DFT-r2SCAN gives CsCdInP₂ [C2/m] a mean electron effective mass of 0.18 m_e.